Computed values

a shorted capacitor of wurtzite Al0.67Sc0.33N (0001) between Pt(111) electrodes, 8 cation planes thick, ordered alloy with zigzag chains of the rarer cation, fcc Pt strained to fit the film, abrupt single-domain model, with Hf in place of all the outermost cations at its top interface, polarized away from the top interface
functional: r2SCAN+rVV10
remark: not checked against measurements
out-of-plane polarization in the film's middle as a share of the bulk's: 96 %

Si(100)-(2×1), with one H on each dimer atom, etch step (*Si)2(*SiH)Si• + XeF2(g) → (*Si)2(*SiH)SiF + XeF(g) (the dangling bond taking F from XeF2), 1.18 nm² cell
functional: r2SCAN+rVV10
remark: this method missed its lab check on barriers; no saddle was found; other bonds change too; semilocal DFT tends to lower or remove radicals' barriers
overall barrier (largest rise from any state to a later one, desorption included): 3.04 eV

Cl solute at the Σ9 (221)[1-10] STGB in bcc W, replacing W, 1.11 solute atoms per nm²
functional: LAK + Landauer transport
remark: the same calculation in r2SCAN missed its lab check on pure metals' clean boundaries; may not be converged
specific resistance added to the clean boundary's: 0.17 fΩ m²
specific resistance: 2.34 fΩ m²
mean electron reflection probability: 62.9 %
Landauer conductance per area: 0.2687 ×10¹⁵ S/m²

a single H adatom on monolayer MoTe2
functional: transition-state theory on PBEsol with r2SCAN+rVV10's prefactor
remark: the same calculation in r2SCAN+rVV10 missed its lab check on barriers; the program warned about an electronic state
rate per path of hopping in the easiest direction (25 °C): 5e-07 s⁻¹
rate per path of hopping in the easiest direction (100 °C): 0.0041 s⁻¹
rate per path of hopping in the easiest direction (250 °C): 120 s⁻¹
rate per path of hopping in the easiest direction (400 °C): 35000 s⁻¹

D1a WNi<sub>4</sub>, orientation-averaged, single crystal, diffuse surface scattering (p = 0)
functional: r2SCAN + a Boltzmann size-effect model
remark: not checked against measurements; its bulk resistivity comes from a calculation that missed its lab check
square-wire resistivity at 295 K (5 nm wide): 54.5 μΩ cm
square-wire resistivity at 295 K (10 nm wide): 40.8 μΩ cm
square-wire resistivity at 295 K (20 nm wide): 34.0 μΩ cm
square-wire resistivity at 295 K (50 nm wide): 30.2 μΩ cm

zircon-type hafnium silicate, (Ti<sub>Hf</sub> + Y<sub>Hf</sub>) complex, charge 0, spin 1/2, about C1 symmetry, nucleus: Hf with 8 O at 2.08 to 2.69 Å, 4.74 Å from the atom with the most spin
functional: DD-PBE0 on HSE06 geometries
net spin on the atom (in its Voronoi cell): 0.001 electrons

single Sb adatom on bare CoSi2(111), ending in a Si-Co-Si trilayer
functional: RPBE
remark: not checked against measurements
adsorption energy from the free atom (negative if bound): -3.284 eV

monoclinic hafnium oxide (space group #14), (S<sub>O</sub> + Ti<sub>Hf</sub>) complex, energetically preferred configuration in each charge state
functional: HSE06
remark: the supercell may bias an open shell's anisotropy; not checked against measurements
slope of the formation energy with tensile biaxial strain in the (001) plane (charge -2, Fermi level at the valence band top): -337 meV/%
slope of the formation energy with tensile strain under uniaxial stress along [100] (charge -2, Fermi level at the valence band top): -95 meV/%

diamond (carbon), (Be<sub>C</sub> + V<sub>C</sub>) complex, charge -3, spin 1/2, about Cs symmetry, nucleus: C with 4 C at 1.54 to 1.55 Å, 2.47 Å from the atom with the most spin, mean of 4 alike
functional: r2SCAN on HSE06 geometries
net spin on the atom (in its Voronoi cell): 0.020 electrons

amorphous gallium zinc oxide with an atomic Ga:Zn ratio of 5:1, Ga atom (bonded to 6 O at 1.89 to 2.13 Å), quenched sample no. 7, free of defects
functional: HSE06 on r2SCAN geometries
remark: such values missed their lab check; a learned potential made the glass
quadrupole coupling C_Q of ⁷¹Ga: -22.9 MHz

monoclinic gallium oxide, (F<sub>O</sub> + Zn<sub>Ga</sub>) complex, +1 charge state, total spin 1/2, 4-coordinate Ga site (average Ga–O distance 1.84 Å) and 3-coordinate O site (average O–Ga distance 1.91 Å), approximate point group C1
functional: r2SCAN on HSE06 geometries
net spin on all the F atoms: 0.00 electrons
net spin on all the Ga atoms: -0.02 electrons
net spin on all the O atoms: 1.02 electrons
net spin on all the Zn atoms: 0.01 electrons

dissociation of adsorbed Si<sub>2</sub>Cl<sub>6</sub> into SiCl<sub>2</sub>SiCl<sub>3</sub>* and Cl* on the Ni/Si-terminated (111) surface of NiSi at an EtCp precoverage of 1.9 nm⁻², slab area 1.54 × 10⁻¹⁴ cm² per cell
functional: rev-vdW-DF2
remark: the barrier may be too low, as DFT didn't follow the whole path
Si-Cl distance in the transition state (breaking bond): 2.52 Å
magnitude of the transition state's imaginary frequency (rigid slab): 139 cm-1
net Bader charge on the adsorbate in the transition state: -0.72 e
zero-point correction to the forward barrier: -0.05 eV

ferroelectric orthorhombic (Pca2_1) ZrO<sub>2</sub> with 1.56% uncompensated oxygen vacancies (per O site), Zr<sub>32</sub>O<sub>63</sub> cell, energetically most favorable orientation of this phase when held to the polar phase's (111) plane at 0% equibiaxial strain
functional: r2SCAN
remark: not checked against measurements
shortest edge of the pseudocubic cell: 5.074 Å
middle edge of the pseudocubic cell: 5.090 Å
longest edge of the pseudocubic cell: 5.281 Å

amorphous Ga-Zn oxide (Ga:Zn = 1:5), Zn atom (bonded to 4 O at 1.90 to 2.08 Å), defect-free, quenched sample 4
functional: HSE06 on r2SCAN geometries
remark: such values missed their lab check; a learned potential made the glass
quadrupole coupling C_Q of ⁶⁷Zn: 24.2 MHz

V_Ga near the interface of pseudomorphic In<sub>0.5</sub>Ga<sub>0.5</sub>As on InP(001), 5.2 Å into the In0.5Ga0.5As from interface 1, at a site bonded to 4 As, Fermi level at the VBM of In0.5Ga0.5As, against α-Ga
functional: HISS
remark: one site in one model; the defect moves or rebonds away from this site; a hybrid's energy for a metal is a doubtful reference; not checked against measurements
formation energy (charge +3): 2.99 eV
formation energy (charge +2): 3.38 eV
formation energy (charge 0): 4.16 eV

CH<sub>3</sub>CHCH<sub>2</sub>* → CH<sub>2</sub>CHCH<sub>2</sub>* + H* on Ir(211) precovered with 7.3 CO/nm², slab area 1.09 × 10⁻¹⁴ cm² per cell
functional: harmonic transition-state theory on optB88-vdW//rev-vdW-DF2
remark: the same calculation in rev-vdW-DF2 missed its lab check on clean surfaces' barriers; the layer rearranges into a higher form than its reference, and a lower one may exist; the layer rearranges into a lower form than its reference; the layer has a lower arrangement that the search missed; the barrier may be too high, as the path starts above the reactants' lowest state
log10 of the backward rate constant in s⁻¹ (300 °C, per site at unit coverages): 7.0

F_N near the Al<sub>2</sub>O<sub>3</sub>/GaN(0001) interface, 6.2 Å inside GaN from interface 1, Al<sub>2</sub>O<sub>3</sub>/GaN on the (0001) Ga face
functional: HISS
remark: one site in one model; a metastable level in HSE06; the same calculation in HSE06 missed its lab check
transition level above valence band of GaN (+2/+1): 3.32 eV
transition level above valence band of GaN (+1/0): 2.84 eV

surface-hydroxylated m-ZrO<sub>2</sub>(-111) (4.5 OH_br/nm²), surface Zr atom (bonded to 6 O, and to C of the adsorbate; 1.6 Å below the adsorbate-free surface's top heavy atom) beside intact adsorbed CO, adsorbed at a surface density of 0.75 × 10¹⁴ per cm²
functional: HSE06 ΔSCF on r2SCAN+rVV10 geometries
remark: its lab check passed, but had no case like this; less sure for a transition metal in a compound
core-level Zr 3d5/2 binding-energy shift (relative to the substrate's own line): -0.23 eV

outward diffusive transport of P at the mixed Al–Sc termination of Al<sub>3</sub>Sc(111), absorbed P (up to 2.15 Å deep) to adsorbed, each in its lowest-energy site, 1.1 atoms/nm²
functional: BEEF-vdW on rescaled rev-vdW-DF2 geometries
remark: not checked against measurements; a host atom moved far off its site; metastable, as a structure with a displaced host atom lies over 1 eV lower; the saddle leads to a state with a displaced host atom
overall barrier (without zero-point energy): 0.09 eV

clean Ta(110), ordered monolayer of the carboxylic acid C13H23F3O2 (R-COOH → RCOO* + ½ H2, R = 12,12,12-trifluorododecyl), surface density 3.26 molecules per nm², 1 in each cell
functional: BEEF-vdW on rev-vdW-DF2 geometries
remark: not checked against measurements
work function of the uncoated surface: 5.00 eV

TiSi<sub>2</sub>O<sub>6</sub> with an amorphous structure, one H2O molecule, at one cell's bottleneck, in a ring of 1 Ti, 5 Si and 6 O atoms, centred 1.7 Å from the nearest atom of the undisturbed glass, closest contact H to O 1.68 Å
functional: transition-state theory on r2SCAN+rVV10
remark: not checked against measurements; a learned potential made the glass; uncertain by an order of magnitude or more; a real film may be far more permeable
log10 of the permeability in mol/(m s Pa) (that cell's, dilute gas, 200 °C): -19.7
log10 of the permeability in mol/(m s Pa) (that cell's, dilute gas, 400 °C): -18.5
log10 of the permeability in mol/(m s Pa) (that cell's, dilute gas, 900 °C): -17.2

α-cristobalite SiO2(101) with 4.9 single silanols per nm², band of the Si-O stretch of O bonded to Hf and Si (mixed with the Hf-O stretch of O bonded to Hf and Si; one mode per cell) at the reacting site before the step O-HfCl3* + MeNH2 → O-HfCl2(NHMe)* + HCl (earlier: HfCl4 binds at O-H and loses Cl as HCl), 1.6 nm² cell
functional: PBEsol
mean length of the stretching bonds: 1.629 Å

NH<sub>2</sub>- and NH-covered beta-phase Si<sub>3</sub>N<sub>4</sub>(0001) (6.0 and 6.0 per nm², respectively), Si atom (in H8NSi3; bonded to 2 H and N, and to N of the surface) of the adsorbed product of the step N-H* + SiH3(NSi2H6) → N-SiH2(NSi2H6)* + H2, adsorbed at a surface density of 0.67 × 10¹⁴ per cm²
functional: PBEsol ΔSCF on r2SCAN+rVV10 geometries
remark: not checked against measurements; the product may have lower forms
core-level Si 2p3/2 binding-energy shift (relative to Si bonded to 3 H and N in gaseous SiH3(NSi2H6)): -1.85 eV

reaction Sc(Me-amd)3* + H* → Sc(Me-amd)2* + HMe-amd* on Sc/Si-terminated ScSi(010) (axes c < a < b), HMe-amd: N,N'-dimethylacetamidine, Me-amd: N,N'-dimethylacetamidinate
functional: harmonic transition-state theory on r2SCAN+rVV10//rev-vdW-DF2
remark: the same calculation in rev-vdW-DF2 missed its lab check on barriers; the saddle is only one stage's, and another may be higher; DFT didn't follow the whole path
log10 of the forward rate constant in s⁻¹ (200 °C, per site at unit coverages): -4.4
log10 of the forward rate constant in s⁻¹ (300 °C, per site at unit coverages): -1.4
log10 of the forward rate constant in s⁻¹ (400 °C, per site at unit coverages): 0.8
log10 of the backward rate constant in s⁻¹ (300 °C, per site at unit coverages): 4.9

one Zr atom on free-standing monolayer 1H-MoSe2 with O in place of one Se of the upper face
functional: r2SCAN+rVV10
remark: not checked against measurements; the top is a crossing of two electronic states; a trap on the path costs more to leave; from below, a trap on the path costs more to leave; the highest hop lies on one face, not in the crossing
barrier to pass through the sheet from where it lands (from above): 1.43 eV
barrier to pass through the sheet from where it lands (from below): 0.18 eV

the reactant complex of the gas-phase protolysis SiBr2(NH2)2 + NH3 → SiBr(NH2)3 + HBr, singlet
functional: ωB97X-D3(BJ)
H-Br distance (bond that the reaction forms): 2.58 Å
H-Br Mayer bond order (bond that the reaction forms): 0.04

Ho-substituted Pbca Hf<sub>0.5</sub>Zr<sub>0.5</sub>O<sub>2</sub> (antipolar orthorhombic), Ho/(all cations) = 12.5%, compensating O vacancy site fraction = 3.12%, fully relaxed, single Hf<sub>14</sub>Zr<sub>14</sub>Ho<sub>4</sub>O<sub>62</sub> SQS
functional: r2SCAN
remark: not checked against measurements
shortest edge of the pseudocubic cell: 5.075 Å
middle edge of the pseudocubic cell: 5.139 Å
longest edge of the pseudocubic cell: 5.269 Å

precursor complex for gas-phase conversion of Si(OCH<sub>3</sub>)<sub>3</sub>(CH<sub>2</sub>CH<sub>2</sub>CH<sub>3</sub>) and Si(OH)(OSiH<sub>3</sub>)<sub>3</sub> into Si(OH)(OCH<sub>3</sub>)<sub>2</sub>(CH<sub>2</sub>CH<sub>2</sub>CH<sub>3</sub>) and Si(OCH<sub>3</sub>)(OSiH<sub>3</sub>)<sub>3</sub>, singlet; second reactant: a molecular model of a lone silanol; surface modeled: silica
functional: ωB97M-V//ωB97X-D3(BJ)
remark: not checked against measurements
enthalpy at 298 K relative to the separated reactants: -54.7 kJ/mol

amorphous indium zinc oxide with an atomic In:Zn ratio of 1:3, O atom (bonded to 4 Zn; 2.54 Å from the defect) at an O vacancy with one H 3.7 Å away (charge -1; as H on metal; the missing O was bonded to 4 Zn; the metals nearest to the vacant site are Zn at 1.3 Å, Zn at 1.7 Å, Zn at 1.7 Å, Zn at 2.8 Å and In at 3.3 Å)
functional: LAK on r2SCAN geometries
remark: such values missed their lab check; a learned potential made the glass; it may ionize in a larger cell; metals trap two of the electrons, and in HSE06 such forms are almost never as stable as charge +1; includes a lasting rearrangement of the glass
quadrupole coupling C_Q of ¹⁷O: -1.57 MHz

amorphous InGaZn<sub>4</sub>O<sub>7</sub> capped with amorphous HfO<sub>2</sub>, In atom (bonded to 5 O at 2.11 to 2.20 Å; 5.0 Å from the defect's centre; 2.9 Å into the amorphous InGaZn4O7 from the interface) at an O vacancy with added 2 H (charge +4; 2.0 Å into the amorphous InGaZn4O7 from the interface) in a stack
functional: PBEsol ΔSCF on HSE06 geometries
remark: atoms' shifts narrowly missed their lab check; one small model of the interface; includes a wider rearrangement of the stack; the passivant doesn't stay bonded at the defect
core-level In 3d binding-energy shift (relative to the mean line inside the amorphous InGaZn4O7 without the defect): 0.72 eV
initial-state part of the In 3d shift (relative to the mean line inside the amorphous InGaZn4O7 without the defect): 0.76 eV
final-state (screening) part of the In 3d shift (relative to the mean line inside the amorphous InGaZn4O7 without the defect): -0.04 eV

AlN(10-10) with Al-NH<sub>2</sub> and N-H surface groups, one on each top Al and N atom, reaction N-AlCl2* + N2H4 → N-AlCl(NHNH2)* + HCl (co-reactant's ligand exchange; following N-H* + AlCl3 → N-AlCl2* + HCl; the grafted Al is bonded to one N and two NH2 of the surface), slab model with a 0.93 nm² lateral cell
functional: ωB97M-V//r2SCAN+rVV10
remark: r2SCAN+rVV10 missed its lab check on barriers; a higher saddle may lie on the way
activation barrier (largest rise from a minimum to a saddle): 1.04 eV
transition-state energy (relative to the separated reactants): 0.38 eV

SiHI2 adsorbed on Si-terminated Mo3Si(110) precovered with 5.9 O per nm², 1.35 nm² cell
functional: rev-vdW-DF2
remark: the layer rearranges into a higher form than its reference, and a lower one may exist
shortest bond from adsorbate I to surface Mo: 2.97 Å
shortest bond from adsorbate Si to surface Mo: 2.47 Å
longest I-Si bond length within the adsorbate: 2.67 Å
Si-H bond length within the adsorbate: 1.51 Å